Computed values

[PBEsol] Al6CuNi5(010) surface (Cmmm, orthorhombic), 18.3 Å film: nearest-neighbor distance averaged over all atoms = 2.460 Å, vertical distance between the film's topmost and bottommost nuclei = 16.48 Å, minimum nearest-neighbour distance = 2.382 Å